Calculated properties

| Formula | Symmetry | System | Functional | Nearest-neighbor distance of Pt in bulk, q = 0 [Å] | Löwdin partial charge of Pt in the bulk for the 0 charge state [e] | V_rel in bulk (charge state 0) [Å^3] |
|---|---|---|---|---|---|---|
| Si | Fd-3m | Si-site Pt impurity at the 30-degree Shockley partial dislocation, Burgers vector 1/6⟨112⟩, line along ⟨110⟩, glide plane (111), core structure: glide set, with its core atoms paired along the line, one defect per 15.4 Å of line | r²SCAN | 2.33 | 0.39 | -2.2 |